ZnAu2Al (P4/mmm) by PBEsol -> volume 15.6 Å³/atom
PdCs₂ClBr₃ (Amm2) by LDA -> volume 36.3 Å³/atom
PtPdW (Cmcm), +1.2% biaxial strain in the (100) plane by PBEsol -> volume 15.0 Å³/atom
ScPbO₂F (P2₁/m) by SevenNet-0 (machine-learned potential) -> volume 16.5 Å³/atom
SrS₂ (C2/c) by PBEsol -> volume 24.5 Å³/atom
InPd₂Li (Fm-3m) by PBEsol -> volume 15.2 Å³/atom
Nb6TaZn (I4/mmm) by SG4 -> volume 17.2 Å³/atom
SnMoS₂Te₂ (C2) by r²SCAN -> volume 37.4 Å³/atom